| Compound | Symmetry | Case | Functional | Mean nearest-neighbour distance [angstrom] | Thickness excluding van der Waals radii [angstrom] | Mean layer spacing [angstrom] |
|---|---|---|---|---|---|---|
| InGaS2 | R3m | sheet, 4 layers | PBE+D3(BJ) | 2.445 | 28.66 | 7.908 |